diamond cubic elemental silicon (Fd-3m, cubic), N_Si–F_i complex, most stable configuration of each charge state
functional: HSE06 hybrid DFT
remark: it may have changed its form
change in formation energy at a hydrostatic volume change of +1.5% (charge 0): 84 meV
change in formation energy at -2% biaxial strain in the (001) plane in the most favourable orientation (charge 0): -264 meV
change in formation energy at +2% biaxial strain in the (001) plane in the most favourable orientation (charge 0): 70 meV
change in formation energy at +1% strain under uniaxial stress along [110] in the most favourable orientation (charge 0): -101 meV

InGaZnO4 (P2/m), N on O's site next to a vacancy of O, with its cations ordered, in its lowest form at each charge
functional: HSE06 hybrid DFT
remark: the pair may not be bound; the supercell may bias an open shell's anisotropy; not checked against measurements
change in formation energy at a hydrostatic volume change of +1.5% (charge +2, Fermi level at the valence band top): -173 meV
change in formation energy at -2% biaxial strain in the (001) plane (charge +2, Fermi level at the valence band top): -166 meV
change in formation energy at +2% biaxial strain in the (001) plane (charge +2, Fermi level at the valence band top): 107 meV
change in formation energy at -1% strain under uniaxial stress along [100] (charge +2, Fermi level at the valence band top): -12 meV
change in formation energy at +1% strain under uniaxial stress along [100] (charge +2, Fermi level at the valence band top): 10 meV

monoclinic HfO2 (P21/c), C on O's site next to C on O's site, in its lowest form at each charge
functional: HSE06 hybrid DFT
remark: the supercell may bias an open shell's anisotropy; a charge isn't stable at this strain; not checked against measurements
change in formation energy at a hydrostatic volume change of +1.5% (charge +1, Fermi level at the valence band top): -50 meV

zincblende gallium monoarsenide, As_Ga–O_As complex, most stable configuration of each charge state
functional: HSE06 hybrid DFT
remark: a charge isn't stable at this strain
change in formation energy at a hydrostatic volume change of +1.5% (charge -1, Fermi level at the valence band top): 88 meV
change in formation energy at +2% biaxial strain in the (001) plane in the most favourable orientation (charge -1, Fermi level at the valence band top): -151 meV